Computed values

We ran GGA-PBEsol on Mn4Co3NiAl4Si4 in P-43m (remark: doubtful: it includes the strain energy of another functional's geometry) and found that its alloy formation enthalpy from the F-43m parent compounds MnCoAlSi and MnNiAlSi is -13.22 meV per atom.